Calculated properties

With DD-RSH-CAM+SOC, we obtain for the S_{O} defect (site 3 of 3) in calcium lutetium oxide Ca3Lu4O9 in No. 146 (3.7% S) a computed widest gap near the Fermi level of 6.061 eV and a computed gap between filled and empty levels of 6.061 eV.
With DFT-PBEsol, we obtain for Cl substituting for Te in Sc2AsTe in R-3m (1 in 7) a density of states within about 0.4 eV of the Fermi level of 0.464 states/eV per atom.